{"compound": "MoNb2TiS8", "space_group": "Imm2", "method": "GFN1-xTB (tight binding)", "computed energy band gap [eV]": 0.00}
{"compound": "alpha-SrUO4", "method": "optB88-vdW", "computed energy band gap [eV]": 1.97}
{"compound": "calcium thiogallate", "space_group": "I4/m", "method": "r2SCAN", "heat of formation [eV/atom]": -1.25}
{"compound": "Al4In2As5Sb", "space_group": "P3m1", "system": "(0001)-plane biaxial strain: +1%", "method": "r2SCAN", "average volume per atom [A^3/atom]": 26.1}
{"compound": "IrLi4O4", "space_group": "I4/m", "method": "HSE06", "remark": "not the ground state", "average volume per atom [A^3/atom]": 10.5}
{"compound": "Y8C2BiP3", "space_group": "Amm2", "method": "r2SCAN", "density of states N(E) averaged over approximately EF ± 0.4 eV [states/eV per atom]": 0.654}
{"compound": "SnWSe4", "space_group": "Cm", "method": "r2SCAN+rVV10", "lattice parameter along the a axis [angstrom]": 12.70, "unit-cell parameter b [angstrom]": 3.461, "unit-cell parameter c [angstrom]": 6.637, "density [g cm⁻³]": 7.166, "mean nearest-neighbour distance [angstrom]": 2.570, "cell angle beta (conventional cell) [°]": 100.7}
{"compound": "IrKTe2", "space_group": "P-3m1", "method": "Hartree-Fock+SOC", "polycrystalline shear modulus in the Voigt-Reuss-Hill approximation [GPa]": 31.58, "isotropic Young's modulus in the Voigt–Reuss–Hill (VRH) scheme [GPa]": 77.01, "elastic stiffness constant C11 [GPa]": 119.7, "elastic stiffness constant C12 [GPa]": 26.76, "elastic stiffness constant C13 [GPa]": 17.95}